- Y₄Bi₂F (I4/mmm, tetragonal): r2SCAN meta-GGA volumetric mass density 7.10 g/cm^3, cohesive energy of the solid 4.38 eV/atom, electronic density of states at the Fermi level N(E_F) 0.792 per eV per atom